the study of adsorption in HSE06 (starting from r2SCAN's structures) predicts that tetragonal yttrium digermanate(001) surface (slab: large) has an adsorption energy of O by HSE06 of 3.66 eV, an adsorption energy of H2O by HSE06 of -1.24 eV and an adsorption energy of O less that of H2O by HSE06 of 4.90 eV.
the study of adsorption in HSE06 (starting from r2SCAN's structures) gives Ge1 In2 N4 Zn1(010) surface in Pna2$_1$ an adsorption energy of O by HSE06 of 2.19 eV, an adsorption energy of S by HSE06 of -0.32 eV and an adsorption energy of O less that of S by HSE06 of 2.51 eV.
the study of adsorption in HSE06 (starting from r2SCAN's structures) gives Ag1 Au5 Cu6(001) surface in C2/m an adsorption energy of O by HSE06 of 2.10 eV, an adsorption energy of OH by HSE06 of 0.79 eV and an adsorption energy of O less that of OH by HSE06 of 1.30 eV.
the study of adsorption in HSE06 (starting from r2SCAN's structures) gives the (10-14) surface of NiCoO2 in R-3m an adsorption energy of O by HSE06 of 3.18 eV.
the study of adsorption in HSE06 (starting from r2SCAN's structures) gives C6 Na1 Nb9 S6(0001) surface in P-31m an adsorption energy of O by HSE06 of 1.62 eV.
the study of adsorption in HSE06 (starting from r2SCAN+rVV10's structures) predicts that the (010) surface of In2AlAs3 in Pmn21 has an adsorption energy of O by HSE06 of 1.66 eV, an adsorption energy of S by HSE06 of 0.18 eV and an adsorption energy of O less that of S by HSE06 of 1.47 eV.